Calculated properties

AgPdSn [F-43m] (lattice parameters set to AgAuSn values) was studied in r2SCAN, where its elastic constant C44 equals 7.40 GPa, its νH equals 0.447, its longitudinal wave speed cL in a polycrystal equals 2.945 km s⁻¹, its transverse wave speed cT in a polycrystalline solid equals 0.916 km s⁻¹ and its Debye temperature ΘD from the average sound velocity equals 110.2 K.
MoRhCo6 [P4/mmm] was studied in PET-OMat-S (machine-learned potential), where its elastic constant C44 equals 153.2 GPa, its νH equals 0.241, its longitudinal wave speed cL in a polycrystal equals 5.477 km s⁻¹, its transverse wave speed cT in a polycrystalline solid equals 3.200 km s⁻¹ and its Debye temperature ΘD from the average sound velocity equals 466.3 K.
Within PBEsol, B2AsN [R3m] (remark: doubtful: the cell is unstable against strain in DFT) is found to have an elastic constant C44 of 111.5 GPa, a νH of 0.310, a Vickers hardness predicted by an empirical model of 12.52 GPa, a longitudinal wave speed cL in a polycrystal of 7.940 km s⁻¹, a transverse wave speed cT in a polycrystalline solid of 4.166 km s⁻¹ and a Debye temperature ΘD from the average sound velocity of 652.5 K.
ordered SnS0.25Se0.5Te0.25 [P4/mmm] was studied in PBEsol, where its elastic constant C44 equals 14.19 GPa, its νH equals 0.280, its longitudinal wave speed cL in a polycrystal equals 3.864 km s⁻¹, its transverse wave speed cT in a polycrystalline solid equals 2.137 km s⁻¹ and its Debye temperature ΘD from the average sound velocity equals 236.5 K.
Within PET-MAD-S 1.6 (machine-learned potential), AlTiPt6 [P4/mmm] is found to have an elastic constant C44 of 106.5 GPa, a νH of 0.293, a longitudinal wave speed cL in a polycrystal of 4.319 km s⁻¹, a transverse wave speed cT in a polycrystalline solid of 2.335 km s⁻¹ and a Debye temperature ΘD from the average sound velocity of 315.2 K.
CsSrCaO6Br [R3] was studied in SevenNet-l3i5 (machine-learned potential), where its elastic constant C44 equals 24.35 GPa, its νH equals 0.319, its longitudinal wave speed cL in a polycrystal equals 4.570 km s⁻¹, its transverse wave speed cT in a polycrystalline solid equals 2.358 km s⁻¹ and its Debye temperature ΘD from the average sound velocity equals 306.1 K.
Within PET-OMat-S (machine-learned potential), Ti8Ru3Ag [P4/mmm] is found to have an elastic constant C44 of 69.84 GPa, a νH of 0.291, a longitudinal wave speed cL in a polycrystal of 5.767 km s⁻¹, a transverse wave speed cT in a polycrystalline solid of 3.133 km s⁻¹ and a Debye temperature ΘD from the average sound velocity of 413.9 K.
Sc4RhPt2Ga [R-3m] was studied in MACE-MPA-0 (machine-learned potential), where its elastic constant C44 equals 37.79 GPa, its νH equals 0.336, its longitudinal wave speed cL in a polycrystal equals 4.467 km s⁻¹, its transverse wave speed cT in a polycrystalline solid equals 2.218 km s⁻¹ and its Debye temperature ΘD from the average sound velocity equals 283.4 K.
FeCo2Pt [P4/mmm] was studied in EAM (force field), where its elastic constant C44 equals 88.28 GPa, its νH equals 0.378, its longitudinal wave speed cL in a polycrystal equals 4.375 km s⁻¹, its transverse wave speed cT in a polycrystalline solid equals 1.937 km s⁻¹ and its Debye temperature ΘD from the average sound velocity equals 285.3 K.
Within SevenNet-0 (machine-learned potential), CoRu2Cu [P4/mmm] is found to have an elastic constant C44 of 27.79 GPa, a νH of 0.461, a longitudinal wave speed cL in a polycrystal of 4.463 km s⁻¹, a transverse wave speed cT in a polycrystalline solid of 1.197 km s⁻¹ and a Debye temperature ΘD from the average sound velocity of 173.8 K.
Within MACE-MPA-0 (machine-learned potential), Lu3O [R-3c] is found to have an elastic constant C44 of 39.46 GPa, a νH of 0.288, a longitudinal wave speed cL in a polycrystal of 3.384 km s⁻¹, a transverse wave speed cT in a polycrystalline solid of 1.846 km s⁻¹ and a Debye temperature ΘD from the average sound velocity of 221.8 K.
Within rigid-ion Morse (force field), MnAl2SnO6 [R3] is found to have an elastic constant C44 of 74.03 GPa, a νH of 0.288, a longitudinal wave speed cL in a polycrystal of 7.464 km s⁻¹, a transverse wave speed cT in a polycrystalline solid of 4.071 km s⁻¹ and a Debye temperature ΘD from the average sound velocity of 627.1 K.
Within MACE-MPA-0 (machine-learned potential), CrRhPd6 [P4/mmm] is found to have an elastic constant C44 of 93.53 GPa, a νH of 0.314, a longitudinal wave speed cL in a polycrystal of 4.714 km s⁻¹, a transverse wave speed cT in a polycrystalline solid of 2.456 km s⁻¹ and a Debye temperature ΘD from the average sound velocity of 330.9 K.
Within PET-MAD-S 1.6 (machine-learned potential), Hf5Al2N3 [R-3m] is found to have an elastic constant C44 of 139.4 GPa, a νH of 0.204, a longitudinal wave speed cL in a polycrystal of 5.348 km s⁻¹, a transverse wave speed cT in a polycrystalline solid of 3.261 km s⁻¹ and a Debye temperature ΘD from the average sound velocity of 436.6 K.
Within PET-OMat-S (machine-learned potential), LaNiPd3In [R3m] is found to have an elastic constant C44 of 21.49 GPa, a νH of 0.372, a longitudinal wave speed cL in a polycrystal of 3.982 km s⁻¹, a transverse wave speed cT in a polycrystalline solid of 1.796 km s⁻¹ and a Debye temperature ΘD from the average sound velocity of 228.6 K.
Within MACE-MPA-0 (machine-learned potential), LaTlS2 [R-3m] (lattice parameters set to LaTlSe2 values) is found to have an elastic constant C44 of 8.44 GPa, a νH of 0.265, a longitudinal wave speed cL in a polycrystal of 2.954 km s⁻¹, a transverse wave speed cT in a polycrystalline solid of 1.670 km s⁻¹ and a Debye temperature ΘD from the average sound velocity of 172.3 K.
Nb2V3Mo [R-3m] was studied in SevenNet-0 (machine-learned potential), where its elastic constant C44 equals 35.99 GPa, its νH equals 0.409, its longitudinal wave speed cL in a polycrystal equals 5.671 km s⁻¹, its transverse wave speed cT in a polycrystalline solid equals 2.224 km s⁻¹ and its Debye temperature ΘD from the average sound velocity equals 299.8 K.
BeMg4S5 [R3m] was studied in PET-OMat-S (machine-learned potential), where its elastic constant C44 equals 16.23 GPa, its νH equals 0.346, its longitudinal wave speed cL in a polycrystal equals 6.434 km s⁻¹, its transverse wave speed cT in a polycrystalline solid equals 3.118 km s⁻¹ and its Debye temperature ΘD from the average sound velocity equals 376.1 K.
Cd2SnS3 [P-3m1] was studied in MACE-MPA-0 (machine-learned potential), where its elastic constant C44 equals 30.01 GPa, its νH equals 0.336, its longitudinal wave speed cL in a polycrystal equals 4.279 km s⁻¹, its transverse wave speed cT in a polycrystalline solid equals 2.126 km s⁻¹ and its Debye temperature ΘD from the average sound velocity equals 252.7 K.
Within PET-OMat-S (machine-learned potential), Hf6AlGaN [P3m1] is found to have an elastic constant C44 of 59.39 GPa, a νH of 0.285, a longitudinal wave speed cL in a polycrystal of 4.227 km s⁻¹, a transverse wave speed cT in a polycrystalline solid of 2.319 km s⁻¹ and a Debye temperature ΘD from the average sound velocity of 291.7 K.
Within MACE-MPA-0 (machine-learned potential), CdMnSn [P4/nmm] (remark: not the ground state) is found to have an elastic constant C44 of 11.28 GPa, a frequency of the highest optical mode at Γ in the computed cell of 161.7 cm^-1, a νH of 0.334, a longitudinal wave speed cL in a polycrystal of 3.176 km s⁻¹, a transverse wave speed cT in a polycrystalline solid of 1.587 km s⁻¹ and a Debye temperature ΘD from the average sound velocity of 191.5 K.
Within SevenNet-0 (machine-learned potential), Zr3N [P6322] (on the lattice of Zr3O) is found to have an elastic constant C44 of 43.87 GPa, a νH of 0.366, a longitudinal wave speed cL in a polycrystal of 5.477 km s⁻¹, a transverse wave speed cT in a polycrystalline solid of 2.517 km s⁻¹ and a Debye temperature ΘD from the average sound velocity of 320.6 K.
TaCo4Al5 [P4/mmm] was studied in MACE-MPA-0 (machine-learned potential), where its elastic constant C44 equals 136.7 GPa, its νH equals 0.269, its longitudinal wave speed cL in a polycrystal equals 6.683 km s⁻¹, its transverse wave speed cT in a polycrystalline solid equals 3.758 km s⁻¹ and its Debye temperature ΘD from the average sound velocity equals 535.5 K.
Within SevenNet-0 (machine-learned potential), TiRu2Ni [I-4m2] is found to have an elastic constant C44 of 50.61 GPa, a νH of 0.425, a longitudinal wave speed cL in a polycrystal of 5.235 km s⁻¹, a transverse wave speed cT in a polycrystalline solid of 1.889 km s⁻¹ and a Debye temperature ΘD from the average sound velocity of 268.4 K.
FeIr4In3 [P4/mmm] was studied in MACE-MPA-0 (machine-learned potential), where its elastic constant C44 equals 81.28 GPa, its νH equals 0.379, its longitudinal wave speed cL in a polycrystal equals 4.184 km s⁻¹, its transverse wave speed cT in a polycrystalline solid equals 1.848 km s⁻¹ and its Debye temperature ΘD from the average sound velocity equals 244.7 K.
Within PET-OMat-S (machine-learned potential), SrZn2Te3 [P-3m1] is found to have an elastic constant C44 of 18.97 GPa, a νH of 0.329, a longitudinal wave speed cL in a polycrystal of 3.330 km s⁻¹, a transverse wave speed cT in a polycrystalline solid of 1.681 km s⁻¹ and a Debye temperature ΘD from the average sound velocity of 183.8 K.
Within PET-MAD-S 1.6 (machine-learned potential), Ag5Li3 [P4/mmm] is found to have an elastic constant C44 of 28.40 GPa, a νH of 0.274, a longitudinal wave speed cL in a polycrystal of 3.174 km s⁻¹, a transverse wave speed cT in a polycrystalline solid of 1.772 km s⁻¹ and a Debye temperature ΘD from the average sound velocity of 225.4 K.
Within MACE-MPA-0 (machine-learned potential), V7Ru [I4/mmm] is found to have an elastic constant C44 of 53.12 GPa, a νH of 0.359, a longitudinal wave speed cL in a polycrystal of 6.564 km s⁻¹, a transverse wave speed cT in a polycrystalline solid of 3.076 km s⁻¹ and a Debye temperature ΘD from the average sound velocity of 433.4 K.
HfPd2Cu [I4/mmm] was studied in PET-MAD-S 1.6 (machine-learned potential), where its elastic constant C44 equals 75.87 GPa, its νH equals 0.322, its longitudinal wave speed cL in a polycrystal equals 4.426 km s⁻¹, its transverse wave speed cT in a polycrystalline solid equals 2.267 km s⁻¹ and its Debye temperature ΘD from the average sound velocity equals 305.9 K.
Within PET-OMat-S (machine-learned potential), Sc5PdAl4 [P4/mmm] (on the lattice of Sc5PdGa4) is found to have an elastic constant C44 of 76.80 GPa and a νH of 0.300.
Within optPBE-vdW, ordered Cd0.25Hg0.5Zn0.25S [P3m1] is found to have an elastic constant C44 of 13.38 GPa, a νH of 0.366, a longitudinal wave speed cL in a polycrystal of 3.559 km s⁻¹, a transverse wave speed cT in a polycrystalline solid of 1.635 km s⁻¹ and a Debye temperature ΘD from the average sound velocity of 186.7 K.
MgAl2HfO6 [R3] was studied in MACE-MPA-0 (machine-learned potential), where its elastic constant C44 equals 85.99 GPa, its νH equals 0.266, its longitudinal wave speed cL in a polycrystal equals 7.060 km s⁻¹, its transverse wave speed cT in a polycrystalline solid equals 3.984 km s⁻¹ and its Debye temperature ΘD from the average sound velocity equals 612.5 K.